{"compound": "Cu2RhSc3", "system": "(10-10)-oriented slab, slab thickness ca. 8 Å, Miller indices {211} in the underlying cubic lattice, Au substitution at the outermost Cu positions", "method": "DFT-PBEsol", "average nearest-neighbour interatomic distance [Å]": 2.651, "thickness d from the bottommost to the topmost atom [Å]": 6.550, "substituent–host nearest-neighbor distance in the film [Å]": 2.720}
{"compound": "PbTe2", "space_group": "Pnnm", "system": "(001) facet, 9.5 Å slab", "method": "HISS+SOC", "remark": "doubtful: it includes the strain energy of another functional's geometry", "surface energy per unit area [J/m2]": 0.1}